Computed values

Crystal & Space group & Theory & Shear modulus [GPa] & Young's modulus [GPa] \\
\hline
Cu3Pa7O19 & P63/m & DFT (r2SCAN) & 46 & 124 \\
Hf2ZrCN2 & C2/c & DFT (r2SCAN) & 184 & 448 \\